Computed values

## SiCl3OCH(CH3)2 adsorbed on Si/Ti-terminated Ti5Si3(0001)
detailed balance with unit sticking on rev-vdW-DF2 results
remark: this method missed its lab check on binding energies; the program warned about an electronic state; some starts fell apart, so it may be short-lived
log10 of the desorption rate constant in s⁻¹ (200 °C): -8.8
log10 of the desorption rate constant in s⁻¹ (300 °C): -4.2
log10 of the desorption rate constant in s⁻¹ (400 °C): -1.0

## Al(CH2CHCH2)(N(CH3)2)2(ads) on IrAl(110) with Al/Ir surface termination
detailed balance with unit sticking on RPBE//rev-vdW-DF2 results
remark: the same calculation in rev-vdW-DF2 missed its lab check on binding energies
log10 of the desorption rate constant in s⁻¹ (200 °C): 7.2
log10 of the desorption rate constant in s⁻¹ (300 °C): 9.8
log10 of the desorption rate constant in s⁻¹ (400 °C): 11.6

## SiH3Cl adsorbed on C54-TiSi2(111) with Si termination
detailed balance with unit sticking on rev-vdW-DF2 results
remark: this method missed its lab check on binding energies; a pose with a barely broken bond is lower; some starts fell apart, so it may be short-lived
log10 of the desorption rate constant in s⁻¹ (200 °C): 12.3
log10 of the desorption rate constant in s⁻¹ (300 °C): 12.7
log10 of the desorption rate constant in s⁻¹ (400 °C): 12.9

## NO–ScSi(010) adsorption system (scandium/silicon surface termination, Miller indices in the c < a < b setting)
detailed balance with unit sticking on optB88-vdW//rev-vdW-DF2 results
remark: the same calculation in rev-vdW-DF2 missed its lab check on binding energies
log10 of the desorption rate constant in s⁻¹ (200 °C): -21.4
log10 of the desorption rate constant in s⁻¹ (300 °C): -14.8
log10 of the desorption rate constant in s⁻¹ (400 °C): -10.2

## cyclic adsorbate cyclo[CH2CH2CH2CHCH] on a Rh(111) slab
detailed balance with unit sticking on optB88-vdW//rev-vdW-DF2 results
remark: the same calculation in rev-vdW-DF2 missed its lab check on binding energies
log10 of the desorption rate constant in s⁻¹ (200 °C): 2.2
log10 of the desorption rate constant in s⁻¹ (300 °C): 4.9
log10 of the desorption rate constant in s⁻¹ (400 °C): 6.7

## Si2H6 adsorbed on Si-terminated ZrSi2(021) (axes c < a < b)
detailed balance with unit sticking on optB88-vdW//rev-vdW-DF2 results
remark: the same calculation in rev-vdW-DF2 missed its lab check on binding energies; a pose with a barely broken bond is lower; some starts fell apart, so it may be short-lived
log10 of the desorption rate constant in s⁻¹ (200 °C): 11.2
log10 of the desorption rate constant in s⁻¹ (300 °C): 12.0
log10 of the desorption rate constant in s⁻¹ (400 °C): 12.5

## NbH3Cp2 adsorbed on Si-terminated NbSi2(10-12)
detailed balance with unit sticking on optB88-vdW//rev-vdW-DF2 results
remark: the same calculation in rev-vdW-DF2 missed its lab check on binding energies
log10 of the desorption rate constant in s⁻¹ (200 °C): 1.7
log10 of the desorption rate constant in s⁻¹ (300 °C): 4.4
log10 of the desorption rate constant in s⁻¹ (400 °C): 6.3

## CH3CCH adsorbed on W(110)
detailed balance with unit sticking on rev-vdW-DF2 results
remark: this method missed its lab check on binding energies
log10 of the desorption rate constant in s⁻¹ (200 °C): -28.8
log10 of the desorption rate constant in s⁻¹ (300 °C): -20.7
log10 of the desorption rate constant in s⁻¹ (400 °C): -15.0

## Al(hfac)I2 adsorbed on Al-terminated θ-CuAl2(001), hfac: hexafluoroacetylacetonate
detailed balance with unit sticking on RPBE//rev-vdW-DF2 results
remark: the same calculation in rev-vdW-DF2 missed its lab check on binding energies; an adsorbate has partly split; some starts fell apart, so it may be short-lived
log10 of the desorption rate constant in s⁻¹ (200 °C): 8.3
log10 of the desorption rate constant in s⁻¹ (300 °C): 10.2
log10 of the desorption rate constant in s⁻¹ (400 °C): 11.4

## 1,3-cyclohexadiene adsorbed on Mo(321), chd: 1,3-cyclohexadiene
detailed balance with unit sticking on rev-vdW-DF2 results
remark: this method missed its lab check on binding energies
log10 of the desorption rate constant in s⁻¹ (200 °C): -13.8
log10 of the desorption rate constant in s⁻¹ (300 °C): -8.3
log10 of the desorption rate constant in s⁻¹ (400 °C): -4.5

## PF3 on CsCl-structured RuSi(110), mixed Ru/Si termination
detailed balance with unit sticking on optB88-vdW//rev-vdW-DF2 results
remark: the same calculation in rev-vdW-DF2 missed its lab check on binding energies
log10 of the desorption rate constant in s⁻¹ (200 °C): 1.3
log10 of the desorption rate constant in s⁻¹ (300 °C): 3.9
log10 of the desorption rate constant in s⁻¹ (400 °C): 5.7

## adsorbed cyclo[C(CH(CH3)2)CH2CH2C(CH3)CHCH] on the Ru(0001) surface
detailed balance with unit sticking on rev-vdW-DF2 results
remark: this method missed its lab check on binding energies
log10 of the desorption rate constant in s⁻¹ (200 °C): -8.0
log10 of the desorption rate constant in s⁻¹ (300 °C): -3.3
log10 of the desorption rate constant in s⁻¹ (400 °C): 0.0

## tmeda adsorbed on Ni/Si-terminated NiSi(111), tmeda: tetramethylethylenediamine
detailed balance with unit sticking on rev-vdW-DF2 results
remark: this method missed its lab check on binding energies
log10 of the desorption rate constant in s⁻¹ (200 °C): 2.2
log10 of the desorption rate constant in s⁻¹ (300 °C): 5.1
log10 of the desorption rate constant in s⁻¹ (400 °C): 7.2

## RhCl(PF3)2 adsorbate on the Al/Rh-terminated RhAl(110) facet
detailed balance with unit sticking on optB88-vdW//rev-vdW-DF2 results
remark: the same calculation in rev-vdW-DF2 missed its lab check on binding energies; some starts fell apart, so it may be short-lived
log10 of the desorption rate constant in s⁻¹ (200 °C): -15.1
log10 of the desorption rate constant in s⁻¹ (300 °C): -9.4
log10 of the desorption rate constant in s⁻¹ (400 °C): -5.5

## CH3NH2 on Si-terminated TaSi2(10-12)
detailed balance with unit sticking on rev-vdW-DF2 results
remark: this method missed its lab check on binding energies
log10 of the desorption rate constant in s⁻¹ (200 °C): 6.8
log10 of the desorption rate constant in s⁻¹ (300 °C): 8.5
log10 of the desorption rate constant in s⁻¹ (400 °C): 9.7

## AlH2Cp adsorbed on Al/Sc-terminated Al3Sc(111)
detailed balance with unit sticking on optB88-vdW//rev-vdW-DF2 results
remark: the same calculation in rev-vdW-DF2 missed its lab check on binding energies; some starts fell apart, so it may be short-lived
log10 of the desorption rate constant in s⁻¹ (200 °C): -0.7
log10 of the desorption rate constant in s⁻¹ (300 °C): 2.5
log10 of the desorption rate constant in s⁻¹ (400 °C): 4.7

## Ni(dmap)2 adsorbed on Al/Ni-terminated NiAl(110), dmap: 1-dimethylamino-2-propoxide
detailed balance with unit sticking on rev-vdW-DF2 results
remark: this method missed its lab check on binding energies
log10 of the desorption rate constant in s⁻¹ (200 °C): -3.3
log10 of the desorption rate constant in s⁻¹ (300 °C): 0.3
log10 of the desorption rate constant in s⁻¹ (400 °C): 2.8

## Co(CO)4 adsorbed on Co(0001)
detailed balance with unit sticking on r2SCAN+rVV10//rev-vdW-DF2 results
remark: the same calculation in rev-vdW-DF2 missed its lab check on binding energies; a ligand is bound by another atom than usual; its magnetic state may differ from rev-vdW-DF2's
log10 of the desorption rate constant in s⁻¹ (200 °C): -17.2
log10 of the desorption rate constant in s⁻¹ (300 °C): -10.7
log10 of the desorption rate constant in s⁻¹ (400 °C): -6.2

## C2H6 adsorbed on Si-terminated MnP-type RhSi(011) (axes b < a < c)
detailed balance with unit sticking on rev-vdW-DF2 results
remark: this method missed its lab check on binding energies
log10 of the desorption rate constant in s⁻¹ (200 °C): 11.6
log10 of the desorption rate constant in s⁻¹ (300 °C): 11.9
log10 of the desorption rate constant in s⁻¹ (400 °C): 12.1

## AlCpI2 adsorbed on Al-terminated Al3Ti(110)
detailed balance with unit sticking on optB88-vdW//rev-vdW-DF2 results
remark: the same calculation in rev-vdW-DF2 missed its lab check on binding energies; some starts fell apart, so it may be short-lived
log10 of the desorption rate constant in s⁻¹ (200 °C): -7.3
log10 of the desorption rate constant in s⁻¹ (300 °C): -2.9
log10 of the desorption rate constant in s⁻¹ (400 °C): 0.1

## SiClF3 on Si-terminated Mo5Si3(110)
detailed balance with unit sticking on r2SCAN+rVV10//rev-vdW-DF2 results
remark: the same calculation in rev-vdW-DF2 missed its lab check on binding energies
log10 of the desorption rate constant in s⁻¹ (200 °C): 12.9
log10 of the desorption rate constant in s⁻¹ (300 °C): 13.3
log10 of the desorption rate constant in s⁻¹ (400 °C): 13.5

## MoF3* on tetragonal MoSi2(110) (Mo/Si termination)
detailed balance with unit sticking on r2SCAN+rVV10//rev-vdW-DF2 results
remark: the same calculation in rev-vdW-DF2 missed its lab check on binding energies
log10 of the desorption rate constant in s⁻¹ (200 °C): -25.1
log10 of the desorption rate constant in s⁻¹ (300 °C): -17.6
log10 of the desorption rate constant in s⁻¹ (400 °C): -12.4

## AlBr2Cl adsorbed on the Al-terminated (110) surface of γ-TiAl
detailed balance with unit sticking on r2SCAN+rVV10//rev-vdW-DF2 results
remark: the same calculation in rev-vdW-DF2 missed its lab check on binding energies; the slab's lower magnetic state isn't used
log10 of the desorption rate constant in s⁻¹ (200 °C): -5.6
log10 of the desorption rate constant in s⁻¹ (300 °C): -1.7
log10 of the desorption rate constant in s⁻¹ (400 °C): 1.0

## MeCpH adsorbed on Si-terminated PtSi(011) (axes b < a < c), MeCpH: 1-methylcyclopentadiene
detailed balance with unit sticking on optB88-vdW//rev-vdW-DF2 results
remark: the same calculation in rev-vdW-DF2 missed its lab check on binding energies
log10 of the desorption rate constant in s⁻¹ (200 °C): -3.5
log10 of the desorption rate constant in s⁻¹ (300 °C): 0.3
log10 of the desorption rate constant in s⁻¹ (400 °C): 3.0